When W₂ReC₃ (space group P6̄m2) is calculated with r²SCAN (remark: the crystal is unstable), the reaction exothermicity with solid nickel is 1.29 eV per Ni atom.